Simulation summary

1. gaseous GeCl4(NMe3), name: tetrachloro(trimethylamine)germanium: binary-encounter-Bethe (BEB) theory on G0W0 levels//ωB97X-D3(BJ) (remark: not checked against measurements) total electron-impact ionization cross section at 100 eV 27.1 Å², total electron-impact ionization cross section at 200 eV 21.0 Å², total electron-impact ionization cross section at 500 eV 12.0 Å², total electron-impact ionization cross section at 1000 eV 7.23 Å²
2. gaseous SnOBr, name: bromooxotin: binary-encounter-Bethe (BEB) theory on G0W0 levels//ωB97X-D3(BJ) (remark: not checked against measurements) total electron-impact ionization cross section at 100 eV 9.26 Å², total electron-impact ionization cross section at 200 eV 7.06 Å², total electron-impact ionization cross section at 500 eV 4.03 Å², total electron-impact ionization cross section at 1000 eV 2.41 Å²
3. gaseous WOCl4(AsH3), name: (arsine)tetrachlorooxotungsten: binary-encounter-Bethe (BEB) theory on G0W0 levels//ωB97X-D3(BJ) (remark: not checked against measurements) total electron-impact ionization cross section at 100 eV 23.8 Å², total electron-impact ionization cross section at 200 eV 18.5 Å², total electron-impact ionization cross section at 500 eV 10.7 Å², total electron-impact ionization cross section at 1000 eV 6.41 Å²
4. gaseous InBr3(thf), name: tribromo(tetrahydrofuran)indium: binary-encounter-Bethe (BEB) theory on G0W0 levels//ωB97X-D3(BJ) (remark: not checked against measurements) total electron-impact ionization cross section at 100 eV 27.6 Å², total electron-impact ionization cross section at 200 eV 21.7 Å², total electron-impact ionization cross section at 500 eV 12.7 Å², total electron-impact ionization cross section at 1000 eV 7.71 Å²